Simulation summary

Crystal, Case, Functional, Remark, Specific resistance added to the clean boundary's [fΩ m²], Specific resistance [fΩ m²], Mean electron reflection probability [%], Landauer conductance per area [×10¹⁵ S/m²]
B at the Σ9 (221)[1-10] symmetric tilt grain boundary in bcc Mo, "interstitial, 1.12 solute atoms per nm²", r²SCAN + Landauer transport, this method missed its lab check on pure metals' clean boundaries; may not be converged, 0.058, 0.952, 53.2, 0.5595